non-polar orthorhombic (Pbcn) HfO2 with Sr on 6.25% of the cation sites and compensating vacancies on 3.12% of the O sites, with the dopants filling adjacent cation planes in turn, normal to the polar phase's b axis (stress-free, Hf30Sr2O62 cell) was studied in r2SCAN+rVV10, where its effective coordination number of Sr equals 5.8, its mean bond length of Sr equals 2.459 Å, its effective coordination number of Hf equals 5.7, its mean bond length of Hf equals 2.078 Å, its effective coordination number of O equals 2.8 and its mean bond length of O equals 2.082 Å.

Within r2SCAN+rVV10, tetragonal (P42/nmc) Hf0.5Zr0.5O2 with Sr on 6.25% of the cation sites and compensating vacancies on 3.12% of the O sites (clamped to the polar phase's (111) plane at -2% biaxial strain, in its own lowest orientation, one quasi-random Hf15Zr15Sr2O62 cell) (remark: the tetragonal cell is distorted, and is tetragonal only on average) is found to have an effective coordination number of Sr of 6.8, a mean bond length of Sr of 2.468 Å, an effective coordination number of Hf of 6.5, a mean bond length of Hf of 2.117 Å, an effective coordination number of Zr of 6.7 and a mean bond length of Zr of 2.148 Å.